Simulation summary

According to PET-OMat-S (machine-learned potential), Al4 Co1 Nb2 in Cm, no. 8 has a shear modulus (Hill average) of 49.55 GPa, a Young's modulus (Hill average) of 131.3 GPa, a Poisson's ratio (Hill average) of 0.325, a longitudinal speed of sound in a polycrystal of 5.949 km/s, a transverse speed of sound in a polycrystal of 3.032 km/s and an elastic Debye temperature of 405.5 K.

According to PET-OMat-S (machine-learned potential), BaSrInVO6 in F-43m has a shear modulus (Hill average) of 67.87 GPa, a Young's modulus (Hill average) of 175.6 GPa, an elastic constant C11 of 245.3 GPa, an elastic constant C12 of 90.15 GPa, an elastic constant C44 of 62.08 GPa and a Poisson's ratio (Hill average) of 0.294.

According to MACE-MPA-0 (machine-learned potential), Nb1 S12 Sn2 Ta3 in P1, no. 1 has a shear modulus (Hill average) of 12.98 GPa, a Young's modulus (Hill average) of 31.83 GPa, a Poisson's ratio (Hill average) of 0.226, a longitudinal speed of sound in a polycrystal of 2.747 km/s, a transverse speed of sound in a polycrystal of 1.634 km/s and an elastic Debye temperature of 187.1 K.

According to SevenNet-0+D3(BJ) (machine-learned potential), Hf1 O4 Rb4 in I-42m, no. 121 has a shear modulus (Hill average) of 7.91 GPa, a Young's modulus (Hill average) of 19.56 GPa, an elastic constant C11 of 54.43 GPa, an elastic constant C12 of 6.60 GPa, an elastic constant C13 of 2.87 GPa and an elastic constant C33 of 10.43 GPa.